DFT results

r2SCAN+rVV10 predicts that the etch step *NH + HF(g) → F (on 1 Al) + *NH-H (HF splitting its H-F bond) on OH/H-terminated AlN(10-10) (OH on every top Al, H on every top N) (surface area of 0.93 nm² per cell) (remark: the surface is metastable, as it has a lower form) has a N-H separation at the saddle point (bond formed in the reaction) of 1.15 Å, a r(F-H) at the TS, bond broken of 1.31 Å and a minimum possible magnitude of the TS imaginary frequency of 190 cm⁻¹.